Pt3Ni7 [Pmm2], (110) surface, 6.3 Å film; HSE06 hybrid DFT (remark: doubtful: it includes the strain energy of another functional's geometry); surface energy per unit area 1.35 J/m²
Zr4Al intermetallic [I4/m, No. 87], (110)-oriented surface, 5.0 Å film; r2SCAN+SOC (remark: doubtful: it includes the strain energy of another functional's geometry); surface energy per unit area 1.98 J/m²
fluorite-type H2Ti (111), 15.2 Å film; MACE-MPA-0 (machine-learned potential); surface energy per unit area 1.42 J/m²
Mg3V2O8 [R-3m], (0001) surface, 4.6 Å film; r2SCAN meta-GGA; surface energy per unit area 2.11 J/m²